Calculated properties

Formula  System  Method  Remark  Result
acetic acid adsorbed on bare Cu(100)  coverage 0.99 per nm², intact  vdW-DF2  the same calculation in r2SCAN+rVV10 missed its lab check  E$_{ads}$ (negative for stable adsorption) -0.41 eV
CH$_{3}$CHNCH$_{3}$ adsorbate on Ru(10$\bar{1}$1)  -  rev-vdW-DF2  this method missed its lab check  adsorption energy (negative values indicate binding) -2.28 eV; ΔE$_{form}$ with CH$_{4}$, NH$_{3}$ and H$_{2}$ gases as the energy reference 1.18 eV
pyridine adsorbed on Si(111), with one H on each top Si atom  intact molecule, surface coverage 0.87 nm^-2  CCSD(T)-corrected RPA+rSE//r²SCAN+rVV10  not checked against measurements  E$_{ads}$ (negative for stable adsorption) -0.31 eV
WF$_{6}$ on partially silylated alpha-cristobalite SiO$_{2}$(101) with 2.4 OSiMe3 and 2.4 OH per nm²  intact molecule, surface coverage 0.61 nm^-2  HSE06-D3//r²SCAN+rVV10  not checked against measurements; one of several forms of this termination  E$_{ads}$ (negative for stable adsorption) -0.37 eV